Simulation summary

## Cs2H2Te [C2/c], +2% biaxial strain in the (010) plane, other dimensions held
MS-PBEl results
remark: doubtful
hole effective mass (harmonic mean over directions): 3.037 mₑ

## H7NSSi2 [Cc, monoclinic], (001)-plane biaxial strain: +0.75%
HSE06 results
remark: doubtful
hole effective mass (harmonic mean over directions): 1.736 mₑ

## PbHg3TeSe3 [Cm]
PBEsol results
remark: doubtful
hole effective mass (harmonic mean over directions): 0.398 mₑ

## F2O3S2Si [P3121, trigonal]
r²SCAN+D3(BJ) results
remark: doubtful
hole effective mass (harmonic mean over directions): 4.665 mₑ